Calculated properties

rVV10 predicts that C₅H₈NO₃PS in #14 (4.5 GPa) has a lowest optical phonon frequency at Γ (imaginary shown as negative) of 62.48 cm-1.
hybrid DFT (HSE06) predicts that Cr₂Pd₃Pt₅ in #6 (without spin polarization) has a DOS within ~0.2 eV of EF of 0.675 states/eV per atom and an energy referenced to the state obtained from a ferromagnetic (FM) initial guess of 2094 meV per Cr atom.